Simulation summary

Q: What does DFT (r2SCAN) give for Ag2SiO3 (P212121)?
A: The depth of the hole polaron level is 0.74 eV and the hole self-trapping energy is 0.23 eV.